LAK on r2SCAN geometries run on InGaZnO4 (amorphous, low density, 5.53 g/cm³), Ga atom (bonded to 4 O; 2.90 Å from the defect) at interstitial H (charge -1; as a hydroxyl; nearest metals Zn at 2.4 Å, In at 2.5 Å, In at 2.5 Å, In at 2.6 Å and Ga at 2.9 Å) (remark: such values missed their lab check; a learned potential made the glass; it may ionize in a larger cell; metals trap two of the electrons, and in HSE06 such forms are almost never as stable as charge +1) finished: C_Q(⁷¹Ga) = -26.3 MHz
rev-vdW-DF2//r2SCAN+rVV10 run on pyridine adsorbed on α-cristobalite SiO2(101) with 4.9 single silanols per nm², non-dissociative adsorption, θ = 0.61 nm⁻² (remark: the same calculation in r2SCAN+rVV10 missed its lab check) finished: adsorption energy, negative when adsorption is favourable = -0.85 eV